DFT results

Q: What does ωB97M-V//ωB97X-D3(BJ) give for gaseous Hf(SH) (name: (sulfanyl)hafnium) (remark: not checked against measurements; spin-contaminated; the neutral has a lower form)?
A: The vertical ionisation energy (VIE) is 6.78 eV and the ionization energy (adiabatic) is 6.68 eV.

Task: estimate the ωB97M-V//ωB97X-D3(BJ) result for gaseous TaClBr3 (name: tribromochlorotantalum) (remark: not checked against measurements).
Answer: vertical ionisation energy (VIE) 7.46 eV, ionization energy (adiabatic) 7.11 eV, E(neutral) − E(anion) with both at the neutral equilibrium geometry 1.86 eV, AEA 2.15 eV and vertical electron detachment energy of the anion 2.48 eV

Q: What does r²SCAN-D4//ωB97X-D3(BJ) give for gaseous P(OEt)3 (name: triethoxyphosphine) (remark: not checked against measurements)?
A: The vertical ionisation energy (VIE) is 8.52 eV and the ionization energy (adiabatic) is 7.51 eV.

Task: estimate the r²SCAN-D4//ωB97X-D3(BJ) result for gaseous GeClI2 (name: chlorodiiodogermyl radical) (remark: not checked against measurements).
Answer: vertical ionisation energy (VIE) 8.59 eV, ionization energy (adiabatic) 7.93 eV and AEA 3.66 eV